Simulation summary

compound  space group  functional  result
orthorhombic cadmium titanium oxide CdTiO₃(102)  #33  r2SCAN+rVV10  surface energy γ 1.42 J m⁻²
double perovskite Ca₂MnReO₆  -  HSE06 hybrid DFT  calculated smallest direct gap 1.45 eV
orthorhombic KGe₃As₃  #62  HSE06 hybrid DFT  calculated band-gap energy 1.54 eV
rhombohedral scandium hafnium nitride ScHfN₂  #166  r2SCAN meta-GGA  V/N 11.5 Å^3/atom